We ran PBEsol+D3 on a 2D sheet of Ga$_2$Te$_5$ in Cmc2$_1$, No. 36 (1 layer) and found that its EA is 3.83 eV.

We ran N12 on a neutral Se-on-S antisite defect (next to 1 Mo and 2 Ta) in TaMoS$_2$Se$_2$ in Pmc2$_1$, No. 26 (24-atom cell) and found that its electronic DOS in a window of about ±0.4 eV centered on the Fermi energy is 0.492 states/eV per atom.

We ran rVV10 on Te-site Bi (site 1 of 2) in TiTe$_2$ in P6$_3$mc, No. 186 (1 in 16) and found that its electronic DOS in a window of about ±0.4 eV centered on the Fermi energy is 0.586 states/eV per atom.

When As-site Sn in a sheet of Co$_2$AsTe$_2$ (1 in 7) is calculated with r2SCAN meta-GGA (remark: doubtful), the work function is 4.86 eV.

We ran MACE-MPA-0 (machine-learned potential) on a neutral Al vacancy (next to 5 Al, 5 Cu and 2 Zr) in ZrCu$_5$Al$_7$ in C2, No. 5 (26-atom cell, from the pure elements) and found that its E$_f$ is 1.35 eV.

When LaPdCd in P-62m is calculated with vdW-DF-cx, the electronic DOS in a window of about ±0.2 eV centered on the Fermi energy is 0.684 states/eV per atom.

We ran r2SCAN meta-GGA on a neutral Au-on-P antisite defect in Ba$_6$PtAu$_2$P in R3, No. 146 (40-atom cell) and found that its electronic DOS in a window of about ±0.4 eV centered on the Fermi energy is 0.692 states/eV per atom.

When In-site Cd (site 1 of 5) in Au$_4$In$_5$Sn$_3$ in R3m, No. 160 (6.67% Cd) is calculated with r2SCAN meta-GGA, the a-axis length is 4.654 angstrom, the unit cell dimension c is 46.24 angstrom, the average distance from the dopant site to its 4 nearest neighbors is 2.903 angstrom and the change in cell volume per atom is -0.402 %.